DFT results

Formula & Space group & Case & Theory & Result \\
\hline
monoclinic ScInSi₂O₇ & C2, No. 5 & +2% strain applied along the [010] axis & DFT-LDA & volume 11.5 Å³/atom \\
trigonal AuCuSnBi & P3m1, No. 156 & - & SevenNet-l3i5 (machine-learned potential) & lowest optical phonon at the zone centre (negative if imaginary) 50.61 cm⁻¹ \\